[r²SCAN] V2Fe4GeSi (P4/mmm): electrons per atom (filled shells, Ge 4p) = 3.3, band centre from the Fermi level (filled shells, Ge 4p) = -4.92 eV, electrons per atom (filled shells, Si 3p) = 3.2, band centre from the Fermi level (filled shells, Si 3p) = -4.85 eV
[r²SCAN] SrRh2Ga (R-3m): electrons per atom (filled shells, Rh 4d) = 8.6, band centre from the Fermi level (filled shells, Rh 4d) = -1.95 eV, electrons per atom (filled shells, Ga 4s) = 1.2, band centre from the Fermi level (filled shells, Ga 4s) = -6.75 eV, electrons per atom (filled shells, Ga 4p) = 2.1, band centre from the Fermi level (filled shells, Ga 4p) = -2.98 eV
[r2SCAN+rVV10] BaCdSbF (P4/nmm): electrons per atom (filled shells, Sb 5p) = 4.6, band centre from the valence band top (filled shells, Sb 5p) = -2.05 eV, electrons per atom (filled shells, F 2p) = 5.7, band centre from the valence band top (filled shells, F 2p) = -5.87 eV
[r²SCAN] BCBF (Cm): electrons per atom (filled shells, F 2p) = 5.8, band centre from the valence band top (filled shells, F 2p) = -3.85 eV
[r²SCAN] LaPd2Ga (Pnma): electrons per atom (filled shells, La 5d) = 2.0, band centre from the Fermi level (filled shells, La 5d) = -2.56 eV, electrons per atom (filled shells, La 4f) = 0.2, band centre from the Fermi level (filled shells, La 4f) = -2.16 eV, electrons per atom (filled shells, Pd 4d) = 9.2, band centre from the Fermi level (filled shells, Pd 4d) = -3.23 eV
[r²SCAN] Ba5Sn3 (I4/mcm): electrons per atom (filled shells, Ba 5p) = 6.0, band centre from the Fermi level (filled shells, Ba 5p) = -14.28 eV, electrons per atom (filled shells, Sn 5s) = 1.7, band centre from the Fermi level (filled shells, Sn 5s) = -6.50 eV, electrons per atom (filled shells, Sn 5p) = 4.1, band centre from the Fermi level (filled shells, Sn 5p) = -1.13 eV
[r²SCAN] KBi(NO3)Cl3 (P2_1/c): electrons per atom (filled shells, N 2p) = 1.8, band centre from the valence band top (filled shells, N 2p) = -7.71 eV, electrons per atom (filled shells, Cl 3p) = 5.5, band centre from the valence band top (filled shells, Cl 3p) = -1.20 eV, electrons per atom (filled shells, O 2p) = 4.5, band centre from the valence band top (filled shells, O 2p) = -3.14 eV
[r2SCAN+rVV10] K2PaCl4F2 (C2/m): electrons per atom (filled shells, K 3p) = 6.0, band centre from the valence band top (filled shells, K 3p) = -14.52 eV, electrons per atom (filled shells, Pa 6d) = 1.4, band centre from the valence band top (filled shells, Pa 6d) = -5.76 eV, electrons per atom (filled shells, Pa 5f) = 1.8, band centre from the valence band top (filled shells, Pa 5f) = -2.08 eV
[r²SCAN] MgZn2-type KPb2: electrons per atom (filled shells, K 3p) = 6.0, band centre from the Fermi level (filled shells, K 3p) = -15.27 eV, electrons per atom (filled shells, Pb 6s) = 1.8, band centre from the Fermi level (filled shells, Pb 6s) = -8.19 eV, electrons per atom (filled shells, Pb 6p) = 2.5, band centre from the Fermi level (filled shells, Pb 6p) = -1.96 eV
[r2SCAN+rVV10] PbBiS2F (P4/nmm): electrons per atom (filled shells, Bi 6p) = 1.9, band centre from the valence band top (filled shells, Bi 6p) = -3.23 eV, electrons per atom (filled shells, S 3p) = 4.6, band centre from the valence band top (filled shells, S 3p) = -2.02 eV, electrons per atom (filled shells, F 2p) = 5.6, band centre from the valence band top (filled shells, F 2p) = -4.12 eV
[r²SCAN] CrFeAs (P-62m): electrons per atom (filled shells, Cr 3d) = 5.0, band centre from the Fermi level (filled shells, Cr 3d) = -2.02 eV, electrons per atom (filled shells, Fe 3d) = 6.8, band centre from the Fermi level (filled shells, Fe 3d) = -2.64 eV, electrons per atom (filled shells, As 4s) = 1.6, band centre from the Fermi level (filled shells, As 4s) = -12.29 eV
[r2SCAN+rVV10] P-gold(I) bromide: electrons per atom (filled shells, Au 5d) = 9.7, band centre from the valence band top (filled shells, Au 5d) = -3.35 eV, electrons per atom (filled shells, Br 4p) = 5.3, band centre from the valence band top (filled shells, Br 4p) = -3.51 eV